With rev-vdW-DF2, we obtain for the band of the antisymmetric Si-O stretch of O bonded to two Si (mixed with the O-C stretch of CH3 bonded to O; one mode per cell) at the reacting site after the step O-H* + SiPh(OMe)3 → O-SiPh(OMe)2* + MeOH on a-SiO2 (4.1 OH/nm²) (lateral cell size 1.5 nm²) (remark: such values missed their lab check in r2SCAN+rVV10; one small patch, and a learned potential made the glass; the product may have lower forms) a wave number (harmonic) of 981 cm^-1.